First-principles data

Task: estimate the PBEsol result for Mg2Mn3AlSe8 (space group R-3m, no. 166).
Answer: density of states within about 0.4 eV of the Fermi level 0.401 states/eV per atom, spin polarisation near the Fermi level 49.37 % and largest spin moment on one atom 3.705 μB

Q: What does rVV10 give for WRe3O12 (space group Pmm2, no. 25) (remark: doubtful)?
A: The density of states within about 0.4 eV of the Fermi level is 0.340 states/eV per atom.

Task: estimate the AM05 result for NbSiC2 (space group P3m1, no. 156) (uniaxially strained by +1.5% along [1-100]).
Answer: density of states within about 0.4 eV of the Fermi level 0.407 states/eV per atom

Q: What does WC give for PtNi3Si4 (space group Cmc2_1, no. 36) (uniaxially strained by +0.8% along [010])?
A: The density of states within about 0.4 eV of the Fermi level is 0.293 states/eV per atom, the energy relative to the unstrained cell is 0.511 meV/atom and the uniaxial stress, positive in tension is 1.318 GPa.

Q: What does PBEsol give for Hf8C5 (space group R-3m, no. 166) (remark: doubtful: the average over energy may be far from the value at the Fermi level itself, and can even change the other way)?
A: The density of states within about 0.4 eV of the Fermi level is 0.393 states/eV per atom.

Q: What does r2SCAN give for NbMo2N3 (space group P-6m2, no. 187) (+0.5% (10-10) biaxial strain)?
A: The density of states within about 0.4 eV of the Fermi level is 0.425 states/eV per atom, the energy relative to the unstrained cell is 0.980 meV/atom and the mean in-plane stress, positive in tension is 3.327 GPa.

Task: estimate the PBEsol result for V2MoS6 (space group P4_2/mnm, no. 136).
Answer: density of states within about 0.4 eV of the Fermi level 0.683 states/eV per atom

Task: estimate the optB88-vdW result for Ta3NbTi2C6 (space group C2, no. 5) (under 5 GPa pressure).
Answer: density of states within about 0.4 eV of the Fermi level 0.314 states/eV per atom

Q: What does PBE give for MoReS3Se (space group Pm) (+3% biaxial strain in the (001) plane, other dimensions held)?
A: The density of states within about 0.4 eV of the Fermi level is 0.457 states/eV per atom.

Q: What does LDA give for V3CrO8 (space group Immm)?
A: The density of states within about 0.4 eV of the Fermi level is 0.489 states/eV per atom, the spin polarisation near the Fermi level is 65.92 % and the largest spin moment on one atom is 2.352 μB.

Task: estimate the PBE result for W2MoN3 (space group R3, no. 146) (biaxially strained by +1.6% in the (0001) plane, cell otherwise fixed).
Answer: density of states within about 0.4 eV of the Fermi level 0.689 states/eV per atom

Q: What does AM05 give for VNbO4 (space group P2_1, no. 4) (ferromagnetic) (remark: doubtful)?
A: The density of states within about 0.4 eV of the Fermi level is 0.465 states/eV per atom, the spin polarisation near the Fermi level is 68.41 % and the largest spin moment on one atom is 1.548 μB.

Task: estimate the PBEsol result for HfW3O8 (space group C2/m, no. 12).
Answer: density of states within about 0.4 eV of the Fermi level 0.440 states/eV per atom

Q: What does rev-vdW-DF2 give for Al3B5Sb8 (space group Imm2, no. 44)?
A: The density of states within about 0.4 eV of the Fermi level is 0.260 states/eV per atom.

Task: estimate the LDA result for InB2N3 (space group C2/m, no. 12).
Answer: density of states within about 0.4 eV of the Fermi level 0.082 states/eV per atom

Q: What does PBE+D3(BJ) give for Nb3MoS7Se (space group P3m1) (+0.5% biaxial strain in the (0001) plane) (remark: doubtful)?
A: The density of states within about 0.4 eV of the Fermi level is 0.538 states/eV per atom.

Measurements on CoPt (CuAuI type, P4/mmm) find an ordered moment of 1.6 μB (for Co, atomically ordered).
Task: estimate the PBEsol result for L11 CoPt (space group R-3m, no. 166) (AFM stacking of FM (10-11) layers).
Answer: density of states within about 0.4 eV of the Fermi level 1.690 states/eV per atom, largest spin moment on one atom 1.550 μB and energy relative to the ferromagnetic start 198.1 meV per Co atom

Q: What does PBE give for CoAgCu (space group P3m1) (-3% biaxial strain in the (0001) plane)?
A: The density of states within about 0.4 eV of the Fermi level is 0.758 states/eV per atom, the largest spin moment on one atom is 1.632 μB, the energy relative to the unstrained cell is 24.93 meV/atom and the mean in-plane stress, positive in tension is -10.79 GPa.

Task: estimate the TPSS result for NbW3Se8 (space group Imm2) (+3% shear strain between [001] and [010]) (remark: doubtful).
Answer: density of states within about 0.4 eV of the Fermi level 0.262 states/eV per atom

Q: What does WC give for FeCoNi2 (space group Pmm2, no. 25)?
A: The density of states within about 0.4 eV of the Fermi level is 0.800 states/eV per atom, the spin polarisation near the Fermi level is -48.82 % and the largest spin moment on one atom is 2.830 μB.

Q: What does PBEsol give for CrWVO6 (space group P-421m) (-1.2% biaxial strain in the (001) plane)?
A: The density of states within about 0.4 eV of the Fermi level is 0.374 states/eV per atom, the spin polarisation near the Fermi level is 47.04 %, the largest spin moment on one atom is 2.709 μB, the energy relative to the unstrained cell is 3.991 meV/atom and the mean in-plane stress, positive in tension is -4.848 GPa.

Task: estimate the r2SCAN result for Al3B5N8 (space group P3m1, no. 156) (under 1 GPa pressure).
Answer: density of states within about 0.4 eV of the Fermi level 0.164 states/eV per atom

Task: estimate the PBEsol result for HfWSe4 (space group Pc, no. 7).
Answer: density of states within about 0.4 eV of the Fermi level 0.502 states/eV per atom

Task: estimate the WC result for ScVNb2O8 (space group C222) (on the lattice of ScAlNb2O8).
Answer: density of states within about 0.4 eV of the Fermi level 0.368 states/eV per atom, spin polarisation near the Fermi level 86.99 % and largest spin moment on one atom 1.531 μB